Computed values

We ran r2SCAN+SOC on the point defect Zr_Sc in Sc2Si3 (Fdd2) (substituted fraction x = 1/12) and found that its density of states within about 0.4 eV of the Fermi level is 0.345 states/eV per atom.
In experiments on Ni3Fe (Pm-3m), the ordered moment is 3 μB (for Fe, ordered alloy, approximate value, neutron scattering). When L12 Ni3Fe (Pm-3m) is calculated with HSE, the density of states within about 0.2 eV of the Fermi level is 0.230 states/eV per atom, the spin polarisation near the Fermi level is 3.09 % and the largest spin moment on one atom is 3.524 μB.